Dy-Pd-Pt-In compound DyPdPtIn (#166) by DFT (PBE) → elastic shear modulus 26 GPa, elastic modulus 71 GPa
lithium yttrium scandium oxide (Li<sub>2</sub>YScO<sub>4</sub>) (#11) by r2SCAN meta-GGA → density ρ 3.89 g cm⁻³, energy above the convex hull of competing phases 38 meV/atom, crystal binding energy relative to isolated atoms 6.01 eV per atom
BeCrO4 (I-4) by DFT (PBEsol) → density ρ 2.11 g cm⁻³
MoSi<sub>2</sub>O<sub>5</sub>(AsO<sub>4</sub>) (#68) by r2SCAN+U → calculated energy gap 2.57 eV
La<sub>3</sub>LuZn<sub>3</sub>Ta<sub>2</sub>O<sub>14</sub> (#150) by HSE06 hybrid DFT → V/N 14.7 A^3/atom
lithium chromium oxide (Li<sub>3</sub>Cr<sub>2</sub>O<sub>5</sub>) (#1) by r2SCAN+U (remark: the magnetic order is undecided) → highest magnetic moment on any atom 2.33 Bohr magnetons, saturation magnetization 0.68 T, FM stabilisation energy against the most favourable competing order 2 meV per magnetic atom
iron indium chromium sulfide (Fe<sub>2</sub>InCrS<sub>6</sub>) (#2) by r2SCAN meta-GGA → density ρ 3.91 g cm⁻³, energy above the convex hull of competing phases 69 meV/atom, crystal binding energy relative to isolated atoms 3.95 eV per atom
gadolinium yttrium oxide (GdY<sub>3</sub>O<sub>6</sub>) (#2) by DFT (PBE) → V/N 15.4 A^3/atom
lithium lanthanum oxide (LiLaO<sub>2</sub>) (#14), compare: mixture by DFT (PBEsol) → volume V from the PBE functional revised for solids (PBEsol) 12.80 A^3/atom, formation energy calculated with the PBEsol functional -2.862 eV per atom
lithium manganese vanadium fluoride (Li<sub>2</sub>Mn<sub>3</sub>V<sub>2</sub>F<sub>12</sub>) (#149) by DFT (PBE) → magnetization M 0.47 μ_B/atom
La<sub>2</sub>MnSiN<sub>4</sub> (#17) by r2SCAN meta-GGA → magnetization M 0.00 μ_B/atom
Mg-Pb compound MgPb<sub>5</sub> (#140) by r2SCAN meta-GGA → V/N 30.7 A^3/atom
rubidium zinc arsenide (RbZnAs) (#194), temperature: 300, doping: 20 by a constant relaxation time in r2SCAN with spin-orbit coupling → n-type Seebeck coefficient S (CRTA, n = 10²⁰ cm⁻³, T = 300 K) -46 μV/K, p-type Seebeck coefficient S (CRTA, p = 10²⁰ cm⁻³, T = 300 K) 96 μV/K
potassium magnesium hydride (K<sub>2</sub>MgH<sub>4</sub>) (#139) by r2SCAN meta-GGA → ΔH<sub>f</sub> -0.35 eV per atom
Ba2Gd3H13 (P1) by DFT (PBE) → V/N 12.4 A^3/atom
V-Mn-Sn compound V<sub>5</sub>Mn<sub>2</sub>Sn (#139) by r2SCAN meta-GGA → magnetization M 0.07 μ_B/atom
BaMn<sub>2</sub>GeAs (#123) by r2SCAN meta-GGA → magnetization M 0.00 μ_B/atom
Th-Pd-Sn compound ThPdSn (#62) by r2SCAN meta-GGA → elastic shear modulus 42 GPa, elastic modulus 112 GPa
LaSb<sub>3</sub>Se<sub>6</sub> (#26) by r2SCAN+D4 → calculated energy gap 1.08 eV
manganese gallium oxide (MnGa<sub>3</sub>O<sub>6</sub>) (#12) by r2SCAN meta-GGA → V/N 13.0 A^3/atom
indium bromide (InBr) (#99) by r2SCAN meta-GGA → magnetization M 0.00 μ_B/atom
niobium cobalt boride (Nb<sub>3</sub>Co<sub>4</sub>B<sub>7</sub>) (#63) by r2SCAN meta-GGA (remark: the magnetic order is undecided) → highest magnetic moment on any atom 0.45 Bohr magnetons, saturation magnetization 0.12 T, magnitude of the spin polarization at the Fermi level 6 %, FM stabilisation energy against the most favourable competing order 0.0 meV per magnetic atom
RaMgAcTaO6 (P21/m) by HSE06 hybrid DFT → calculated energy gap 5.61 eV
Hf-Fe-Zn compound Hf<sub>2</sub>Fe<sub>3</sub>Zn (#194) by r2SCAN meta-GGA → calculated energy gap 0.00 eV
TlHgSbTe<sub>3</sub> (#63) by r2SCAN+rVV10 → B<sub>0</sub> 31 GPa
potassium lithium beryllium phosphide (KLi<sub>2</sub>Be<sub>3</sub>P<sub>3</sub>) (#162) by r2SCAN+rVV10 → V/N 16.2 A^3/atom
γ′-TaCo<sub>3</sub>, spin-unpolarized by r2SCAN meta-GGA → B<sub>0</sub> 272 GPa
Lu-Y-Hg compound Lu<sub>2</sub>YHg<sub>3</sub> (#164) by r2SCAN meta-GGA → elastic shear modulus 32 GPa, elastic modulus 84 GPa
cesium chromium iodide (Cs<sub>2</sub>CrI<sub>6</sub>) (#225) by DFT (PBE) → highest magnetic moment on any atom 2.92 Bohr magnetons, saturation magnetization 0.00 T, magnitude of the spin polarization at the Fermi level 0.0 %, FM stabilisation energy against the most favourable competing order -3 meV per magnetic atom
bismuth manganese selenide (Bi<sub>2</sub>Mn<sub>3</sub>Se<sub>6</sub>) (#21) by r2SCAN+rVV10 → ΔH<sub>f</sub> -0.60 eV per atom
manganese osmium oxide (MnOsO<sub>4</sub>) (#14) by r2SCAN meta-GGA → calculated smallest direct gap 0.29 eV
Li2(OH)Cl (P4mm) by r2SCAN+rVV10 → ΔH<sub>f</sub> -1.85 eV per atom